Calculated properties

At the r2SCAN on HSE06 geometries level, a hafnium-for-aluminum substitution next to a vacant aluminum site (HfAl–VAl) in aluminum nitride (AlN) (charge -1, spin 1/2, about C1 symmetry, nucleus: N with 3 Al at 1.87 to 1.89 Å, with the most spin) (remark: in a test radical the isotropic part was over 25% off the all-electron value) shows an isotropic ¹⁴N hyperfine coupling a of 50.0 MHz and an axial ¹⁴N hyperfine coupling b (A∥ = a + 2b) of 36.0 MHz.

At the DD-PBE0 on HSE06 geometries level, In on Ga's site next to a vacancy of N in wurtzite GaN (P63mc) (charge 0, spin 1/2, about Cs symmetry, nucleus: N with 4 Ga at 1.93 to 1.95 Å, 1.95 Å from the atom with the most spin) shows an isotropic ¹⁴N hyperfine coupling a of 36.4 MHz, an axial ¹⁴N hyperfine coupling b (A∥ = a + 2b) of 3.89 MHz, a quadrupole coupling eQVzz/h of ¹⁴N of -0.11 MHz and a net spin on the atom (in its Voronoi cell) of 0.086 electrons.